Calculated properties

HSE06 hybrid DFT run on orthorhombic titanium molybdenum germanide Ti2MoGe6 (C222) finished: E_f = -0.35 eV atom⁻¹
PET-OMat-S (machine-learned potential) run on Pd7Li3 (C2/m) finished: E_f = -0.30 eV atom⁻¹
r2SCAN meta-GGA run on TiMnCoSn (F-43m) finished: E_f = -0.15 eV atom⁻¹
HSE06 hybrid DFT run on hexagonal Ba3Mn2O3S4 (P63) finished: E_f = -1.82 eV atom⁻¹
r2SCAN meta-GGA run on tetragonal iron indium sulfide Fe2InS2 (I4/mmm) finished: E_f = -0.21 eV atom⁻¹
PET-OMAD-S+D3(BJ) (machine-learned potential) run on hexagonal ordered Ga0.5Al0.5S (P-6m2) finished: E_f = -0.82 eV atom⁻¹
DFT (PBEsol) run on trigonal TaSi4C5 (P3m1) finished: E_f = -0.10 eV atom⁻¹
revTPSS run on Zn2SnSiBi4 (I-4) (remark: doubtful: it includes the strain energy of another functional's geometry) finished: E_f = 0.24 eV atom⁻¹
HSE06 hybrid DFT run on tetragonal lithium manganese chloride Li2MnCl4 (I-4) finished: E_f = -1.77 eV atom⁻¹
MACE-MPA-0 (machine-learned potential) run on tetragonal K2Mg2SbBi (I-4m2) finished: E_f = -0.54 eV atom⁻¹
HSE06 hybrid DFT run on monoclinic Sr6SSe3Te2 (C2/m) finished: E_f = -2.14 eV atom⁻¹
rSCAN run on tetragonal La2NP (P4/nmm) (remark: doubtful: it includes the strain energy of another functional's geometry) finished: E_f = -1.56 eV atom⁻¹